(101) surface of α-cristobalite SiO2 with 4.9 Q³ silanols/nm², band of the rock of CH3 bonded to Si (mixed with the antisymmetric Si-C stretch of CH3 bonded to Si; the 3rd highest in wavenumber of 3 such; one mode per cell) at the reacting site before the step O-SiMe3* + WF6 → O-WF5* + SiMe3F (earlier: SiMe3(NMe2) binds at O-H and loses NMe2 as HNMe2), 1.6 nm² cell; PBEsol (remark: not checked against measurements); infrared intensity (per cell, field normal to the surface) 0.0 km/mol